Calculated properties

elementary step Rh(1,3-cyclohexadiene)* → Rh* + 1,3-cyclohexadiene* over Rh(100), chd: 1,3-cyclohexadiene
functional: RPBE//rev-vdW-DF2
remark: this method puts whole depositions too far uphill
energy of reaction with all species adsorbed separately: 0.01 eV

(2×1)-reconstructed Si(100) carrying one Cl on every dimer atom, etch step Cl(g) → Cl (on its neighbour Si), with none of the surface's bonds parted (the first reaction of Cl• near the Si-Si back bond of (*O)(*Si)(*SiCl)SiCl; O inserted in one of its back bonds), 1.18 nm² surface cell
functional: rev-vdW-DF2//r2SCAN+rVV10
remark: not checked against measurements; a structure isn't fully relaxed; its electronic state is in doubt; without the halogen atom's spin-orbit coupling
reaction energy relative to the separated reactants: -1.64 eV

reaction HI* → H* + I* on Ru(0001) precovered with 1.9 (EtCp) per nm², surface cell area 1.59 nm²
functional: rev-vdW-DF2
remark: not checked against measurements
energy of reaction with all species adsorbed separately: -2.36 eV

the reaction HfHCp(NH)Cl* → HfH(NH)Cl* + (Cp)* on Hf/N-terminated HfN(100)
functional: RPBE//rev-vdW-DF2
remark: this method puts whole depositions too far uphill
energy of reaction with all species adsorbed separately: 0.74 eV

formation of SiH2CH3* and H* from SiH3CH3* on the Ni/Si-terminated NiSi(111) slab with CH3 preadsorbed at a surface density of 5.2 nm⁻², surface cell area 1.16 nm²
functional: rev-vdW-DF2
remark: not checked against measurements
energy of reaction with all species adsorbed separately: -0.07 eV

surface step MoCl4* + SiCl3* → MoCl3* + SiCl4* on the silicon-terminated (110) face of Mo5Si3
functional: RPBE//rev-vdW-DF2
remark: this method puts whole depositions too far uphill; a bond is so stretched that an adsorbate may be little more than its pieces
energy of reaction with all species adsorbed separately: -0.47 eV

the reaction P(CH3)3* → P(CH3)2* + CH3* on Al/Cu-terminated θ-CuAl2(101)
functional: rev-vdW-DF2
remark: not checked against measurements
energy of reaction with all species adsorbed separately: -0.06 eV

Al(CH3)2ClF* → Al(CH3)ClF* + CH3* on aluminum-terminated D0₂₃-phase ZrAl3(110)
functional: r2SCAN+rVV10//rev-vdW-DF2
remark: this method puts whole depositions too far uphill
energy of reaction with all species adsorbed separately: -0.19 eV

α-cristobalite SiO2(101) with a single-silanol density of 4.9 nm⁻², reaction O-AlEt2* + OH → O-AlEt(CH2CH2)* + H2O (hydrogen abstraction by a radical; following O-H* + AlEt3 → O-AlEt2* + C2H6; the grafted Al is bonded to one O and one OH of the surface), 1.63 nm² supercell
functional: RPBE//r2SCAN+rVV10
remark: not checked against measurements
E_rxn (non-interacting reactants to non-interacting products): -1.01 eV
pre-desorption reaction energy E_rxn (vs. separated reactants): -1.25 eV
ΔE_des (gaseous product): 0.23 eV

*N2H4 → *NH2NH + *H on CO*-precovered Ir(111), 7.8 CO* nm⁻², surface cell area 1.03 nm²
functional: RPBE//rev-vdW-DF2
remark: not checked against measurements; the layer rearranges into a higher form than its reference, and a lower one may exist
energy of reaction with all species adsorbed separately: -0.01 eV

bare Ta(110), reaction ZnEt* → Zn* + Et* (further dissociation; following ZnEt2 → ZnEt* + Et*; the grafted Zn is bonded to three Ta of the surface), 1.23 nm² cell
functional: r2SCAN+rVV10
remark: not checked against measurements
reaction energy (ΔE_rxn): -0.44 eV
energy of reaction to the product, lowest-energy site found: -0.78 eV

chlorine transfer to the surface (NiCl2* → NiCl* + Cl*) on Si-terminated NiSi2(111) with an initial Si adatom density of 15.6 nm⁻², surface cell area 1.15 nm²
functional: r2SCAN+rVV10//rev-vdW-DF2
remark: this method puts whole depositions too far uphill; an adsorbed state may be short-lived; it may split as it lands
energy of reaction with all species adsorbed separately: -0.40 eV